{"compound": "HP3-silicon(IV) sulfide", "method": "r2SCAN meta-GGA", "wavenumber of the lowest-lying optical phonon at the Brillouin zone centre (negative if imaginary) [cm^-1]": 124.1, "direction-averaged optical dielectric constant": 4.848, "mean long-wavelength refractive index": 2.202, "double refraction (n_e − n_o)": 0.025}
{"compound": "BaInPt₂", "space_group": "#166", "method": "PET-OMat-S (machine-learned potential)", "wavenumber of the lowest-lying optical phonon at the Brillouin zone centre (negative if imaginary) [cm^-1]": 57.04}
{"compound": "BiSbSe₃", "space_group": "#11", "method": "PET-OMAD-S (machine-learned potential)", "wavenumber of the lowest-lying optical phonon at the Brillouin zone centre (negative if imaginary) [cm^-1]": 35.47}
{"compound": "Cd4SSe3", "space_group": "R3m", "system": "+2% biaxial strain in the (0001) plane", "method": "r2SCAN meta-GGA", "wavenumber of the lowest-lying optical phonon at the Brillouin zone centre (negative if imaginary) [cm^-1]": 29.02}